First-principles data

| formula | space group | system | method | remark | result |
|---|---|---|---|---|---|
| Al2ScBiO6 | No. 146 | neutral lithium interstitial defect (Li_i), supercell of 40 atoms | GGA-PBE | doubtful: the moment doesn't fit the electron count, so bands are partly filled on this k-mesh | calculated widest gap in the density of states around E_F 2.929 eV; calculated occupied-unoccupied gap 0.000 eV |
| MoWTa(110) slab | No. 42 | 6.6 Å thick | GGA-PBE | - | mean nearest-neighbour distance 2.644 Å; extent of the slab's atomic coordinates along the surface normal 5.075 Å; shortest interatomic distance d_min 2.603 Å |
| RuOCl2 | - | iron substitutional on ruthenium (Fe_Ru) in a sheet, 11.1% Fe-doped, at an in-plane biaxial strain of -1% | LDA+U | - | total magnetic moment per cell 4.425 Bohr magnetons; highest spin moment of any atom 3.894 Bohr magnetons |
| ordered PtGe0.25Si0.75 | No. 31 | neutral vacant platinum site (Va_Pt) (site 3 of 3), supercell of 32 atoms | LAK | - | D(E) averaged from about 0.4 eV below to about 0.4 eV above E_F 0.238 states/eV per atom |
| BaTiO3 | Cmm2 | neutral O vacancy (5-fold site), under +2.4% of biaxial strain in the (110) plane, 40-atom cell, from the pure elements | r²SCAN | - | ΔE_f 5.96 eV |
| GaVC2 | P63mc | (10-10) surface, 8.6 Å film | MACE-MPA-0 (machine-learned potential) | - | surface formation energy 1.46 J m⁻² |
| SnZnPt6 | No. 123 | aluminum substitutional on zinc (Al_Zn), substitution level 1/4 | GGA-PBEsol | - | D(E) averaged from about 0.4 eV below to about 0.4 eV above E_F 0.613 states/eV per atom |
| ScLaBe2O5 | No. 9 | - | SevenNet-l3i5 (machine-learned potential) | - | mean atomic volume 11.4 Å³/atom |
| V4ZrHfH8 | No. 82 | - | GGA-PBE | - | mean atomic volume 8.3 Å³/atom |
| WNb | No. 67 | - | GGA-PBE | - | mean atomic volume 17.0 Å³/atom |
| ZrGeSi | No. 22 | - | r²SCAN | - | lattice constant a 5.176 Å; cell length b 8.849 Å; length of lattice vector c 9.077 Å; density 6.133 g cm⁻³; mean nearest-neighbour distance 2.694 Å; average distance from Zr to its 10 nearest neighbors 2.879 Å |
| TaTiC2 | No. 123 | zirconium substitutional on tantalum (Zr_Ta), substitution level 1/8 | r²SCAN | - | lattice constant a 3.130 Å; length of lattice vector c 4.415 Å; avg. dopant–NN distance (6 neighbors) 2.253 Å; relative change in volume per atom 1.160 % |